DFT results

HSE06 run on α-Al2O3, F(O)-Ge(Al) complex, most favourable atomic arrangement for each defect charge (remark: not checked against measurements) finished: relaxation volume (charge 0) = 11.6 Å³, slope of the formation energy with tensile biaxial strain in the (001) plane (charge 0) = -353 meV/%, slope of the formation energy with tensile strain under uniaxial stress along [100] (charge 0, minimum over orientations) = -142 meV/%, slope of the formation energy with tensile strain under uniaxial stress along [100] (charge 0, maximum over orientations) = -112 meV/%
r²SCAN run on 4H-CSi (space group No. 186), Ga(Si)-H(i) complex, most favourable atomic arrangement for each defect charge (remark: the pair may not be bound; not checked against measurements) finished: relaxation volume (charge -2, Fermi level at the valence band top) = 7.4 Å³, relaxation volume (charge -2, Fermi level at the conduction band bottom) = 6.7 Å³, slope of the formation energy with tensile biaxial strain in the (001) plane (charge -2, Fermi level at the valence band top) = -94 meV/%, slope of the formation energy with tensile strain under uniaxial stress along [100] (charge -2, Fermi level at the valence band top, minimum over orientations) = -41 meV/%, slope of the formation energy with tensile strain under uniaxial stress along [100] (charge -2, Fermi level at the valence band top, maximum over orientations) = -36 meV/%
HSE06 run on monoclinic O2Zr (space group No. 14), Cl(O)-Ga(Zr) complex, most favourable atomic arrangement for each defect charge (remark: not checked against measurements) finished: relaxation volume (charge 0) = 6.6 Å³, slope of the formation energy with tensile biaxial strain in the (001) plane (charge 0) = -33 meV/%, slope of the formation energy with tensile strain under uniaxial stress along [100] (charge 0) = -27 meV/%
r²SCAN run on monoclinic HfO2 (space group No. 14), Lu(Hf)-Nb(Hf) complex, most favourable atomic arrangement for each defect charge (remark: not checked against measurements) finished: relaxation volume (charge -1, Fermi level at the valence band top) = 4.3 Å³, relaxation volume (charge -1, Fermi level at the conduction band bottom) = 3.5 Å³